- tantalum disilicide [P6222, #180], off-stoichiometric, +0.2 at.% Si: RPBE + dilute-defect thermodynamics (remark: the same calculation in r2SCAN missed its lab check on diffusion in compounds; a lower path may exist) effective activation energy at 300 °C of diffusion by the Ta vacancy, formation plus migration (along c) 4.98 eV, effective activation energy at 300 °C of diffusion by the Si antisite-vacancy pair, formation plus migration (along c) 4.29 eV, effective activation energy at 300 °C of diffusion by the divacancy, formation plus migration (along c) 5.39 eV, effective activation energy at 300 °C of diffusion by the Ta interstitial, formation plus migration (along c) 9.13 eV
- ditantalum silicide [I4/mcm, #140], off-stoichiometric, +0.2 at.% Ta: r2SCAN + dilute-defect thermodynamics (remark: this method missed its lab check on diffusion in compounds) effective activation energy at 300 °C of diffusion by the Ta vacancy, formation plus migration (in the basal plane) 6.87 eV, effective activation energy at 300 °C of diffusion by the divacancy, formation plus migration (in the basal plane) 5.75 eV, effective activation energy at 300 °C of diffusion by the Ta interstitial, formation plus migration (in the basal plane) 7.92 eV